According to HSE06@PBE, GeSi2O6 [C2] ((001) biaxial strain, ε∥ = +3%, ε⊥ = 0) has a calculated energy band gap of 6.56 eV.
According to PBE, Ti3VB4 [Pm] (remark: without LO-TO splitting) has an ω_max(Γ) of 786 1/cm.
At the PBE level, EuZnTe2 [R-3m] (remark: doubtful) shows a density of states within about 0.2 eV of the Fermi energy of 0.848 states/eV per atom and a DOS spin polarization near EF of 86.78 %.
At the PET-MAD-S 1.6 (machine-learned potential) level, Y3Ti3Al2C2 [P4mm] (under biaxial strain of +3% in the (100) plane) shows a total energy per atom referenced to zero strain of 21.11 meV per atom and a direction-averaged in-plane stress σip (positive for tension) of 5.370 GPa.
According to PBEsol, TiSiC2 [P3m1] (-1% biaxial strain in the (0001) plane) (remark: doubtful) has a mean clamped-ion dielectric constant of 12.96 and a direction-averaged n(0) of 3.600.
According to PBE, Bi2O2Se [I4/mmm] (under uniaxial strain of +0.75% in the [001] direction) has a softest optical mode frequency at q = 0 (negative if unstable) of 21.84 1/cm.
At the PET-MAD-S 1.6 (machine-learned potential) level, Rb2CaHfSe4 [C2/m] (under uniaxial strain of +2.4% in the [100] direction) shows an atomic volume of 29.5 Å³ per atom.
According to r2SCAN, a 2D sheet of Mo2SSe3 (remark: doubtful) has an ionization potential (IP) of 5.54 eV.